Simulation summary

With HSE06+D3, we obtain for a 2D sheet of copper germanate (C2/m) (thickness 1 layer) (remark: not the ground state) a magnetic moment of 0.20 Bohr magnetons per atom. Calculations on TiMnIrZn(110) surface (F-43m) (8.5 Å thick layer) with DFT-PBEsol yield a magnetic moment of 0.64 Bohr magnetons per atom.